| formula | symmetry | case | functional | average volume per atom [Å^3/atom] |
|---|---|---|---|---|
| TiNb₂Al₉ | Fmmm, No. 69 | P = 5 GPa | PET-OMat-S (machine-learned potential) | 15 |
| CuSn4 | Ccce | +1% uniaxial strain along [010] | r2SCAN | 24 |
| Ag₂InGaTe₄ | I4̄, No. 82 | P = 2 GPa | PBEsol | 30 |
| RuB | Immm, No. 71 | - | PET-OMat-S (machine-learned potential) | 10 |